Calculations on Ba3FeO5 [Pnma] with r2SCAN+U yield a shear modulus of 29 GPa and a Young's modulus of 76 GPa.